DFT results

HSE06 hybrid DFT gives the (100) surface of Pt4Pd3Sb in I4/mmm (9.9 Å film) (remark: doubtful: it includes the strain energy of another functional's geometry) a surface energy γ of 1.56 J/m2.